First-principles data

Formula	System	Functional	Remark	Relaxation of the surface layer spacing d12 (positive if it expands) [%]
Si-terminated CsCl-type OsSi(100) with a flat, clean surface	primitive surface cell	r²SCAN	-	1.8
flat, adsorbate-free Si-terminated (101̄1) surface of C40-TaSi₂	slab cut with (Si) as the second layer, 0.67 Å beneath the top one, primitive surface mesh	r²SCAN	-	0.3
flat, adsorbate-free Si-terminated (110) surface of B20-RhSi	termination whose top layer sits 0.61 Å above the next (Rh/Si) layer, primitive surface unit cell	r²SCAN	-	-9.4
clean, flat fcc Rh(111) surface	lateral cell area of 100 Å²	r²SCAN	-	-1.9
Si-terminated fluorite CoSi2(100) with a flat, clean surface	lateral cell area of 113 Å²	r²SCAN	the bare face reconstructs in this cell	1.6
Mo(211) (bcc, clean flat surface)	primitive surface unit cell	r²SCAN	-	-15.9
C49 TiSi2(001) with a flat, clean surface	primitive surface unit cell	r²SCAN	-	-1.6
Si-terminated MnP-type IrSi(001) with a flat, clean surface	cut with its top layer 0.89 Å above the next (Ir) layer, primitive surface cell	r²SCAN	-	-12.3
CsCl-type NiAl(211) with a flat, clean surface	primitive surface cell	r²SCAN	-	-16.6
D022 Al3Ti(112) with a flat, clean surface	primitive surface cell	r²SCAN	-	-0.2
flat, adsorbate-free Si-terminated (110) surface of C49-ZrSi₂	slab cut with (Zr) as the second layer, 0.52 Å beneath the top one, primitive surface mesh	r²SCAN	-	-10.0
aluminum-terminated CsCl-type RhAl(100) with an atomically flat, uncontaminated surface	primitive surface unit cell	r²SCAN	-	-6.7